Computed values

According to r²SCAN+rVV10 with HSE06 band edges, a vacant Ba site (Va_Ba) in Sn2Ba3P4 (#14) (site 4e at 0.23 0.06 0.55) (remark: further charges may be stable) has a N_unpaired (q = +2) of 0.00, a N_unpaired (q = +1) of 1, a N_unpaired (q = 0) of 0.00 and a N_unpaired (q = -2) of 0.00.
According to r²SCAN with HSE06 band edges, a vacant As site (Va_As) in cubic gallium arsenide (in the growth that favours it most) has an E_form at the VBM (q = +1) of 2.10 eV, an E_form at the VBM (q = 0) of 2.83 eV, an E_form at the VBM (q = -1) of 3.73 eV, an E_form at the VBM (q = -2) of 4.86 eV and an E_form at the VBM (q = -3) of 5.67 eV.
According to HSE06, a (001) slab of PdAs2F12 (#2) (F termination above F, F and As, from the bulk band edges) has an ionization potential of 11.2 eV.
Experimentally, Ge3N4 (Fd-3m) has a density of 6.57 g/cm³ (γ, spinel). According to r2SCAN, spinel germanium nitride has an energy above the ground-state hull of 108 meV atom⁻¹, an atomisation energy per atom of 4.46 eV per atom and a volumetric mass density of 6.56 g cm⁻³.
According to DD-RSH-CAM, an Os self-interstitial (Os_i) in Os2Mg4LiH13 (#194) has a transition level (4+/3+) above Ev of 1.25 eV, a transition level (4+/3+) below Ec of 4.56 eV, a triple donor level (3+/2+) above Ev of 1.27 eV, a triple donor level (3+/2+) below Ec of 4.54 eV, a transition level (2+/0) above Ev of 3.29 eV and a transition level (2+/0) below Ec of 2.52 eV.
At the r2SCAN level, a self-trapped hole in ternary skutterudite Ge3Ir2S3 (R-3) (remark: no self-trapped carrier was found) shows a trapping energy of 0.00 eV.
According to r²SCAN+rVV10, Nb3SeI3Br3Cl (#156) has a ΔHf of -1.0 eV per atom.
At the r2SCAN level, Cu2CoGeS4 (I-42m) shows a total magnetic moment per atom of 0.0 μB per atom.
According to r²SCAN with HSE06 band edges, a vacant B site (Va_B) in Ba2MgB2O6 (#166) (remark: further charges may be stable) has a N_unpaired (q = +2) of 1, a N_unpaired (q = +1) of 0.00, a N_unpaired (q = -1) of 2, a N_unpaired (q = -2) of 1 and a N_unpaired (q = -3) of 0.00.
At the HSE06 level, a W-on-Ca antisite defect (W_Ca) in scheelite calcium tungstate shows a transition level (4+/3+) above Ev of 1.41 eV, a transition level (4+/3+) below Ec of 4.27 eV, a triple donor level (3+/2+) above Ev of 2.81 eV, a triple donor level (3+/2+) below Ec of 2.88 eV, a double donor level (2+/+) above Ev of 4.10 eV and a double donor level (2+/+) below Ec of 1.59 eV.
At the r²SCAN with HSE06 band edges level, Al on Hf's site in Ba4Hf3O10 (I4/mmm) (site 4e at 0 0 0.14) shows a N_unpaired (q = +1) of 0.00, a N_unpaired (q = 0) of 1 and a N_unpaired (q = -1) of 0.00.
At the r²SCAN+rVV10 level, a (010) slab of MnCs4As2S8 (#2) (Cs termination above 2 S) shows a surface energy per unit area of 0.3 J/m2.